First-principles data

Task: estimate the r²SCAN+U, with Yb³⁺ and U = 5 eV result for double perovskite Sr2YbSbO6 (U: 5, valence: 3).
Answer: position of the highest filled 4f level by r2SCAN+U -2.6 eV and position of the lowest empty 4f level by r2SCAN+U 3.4 eV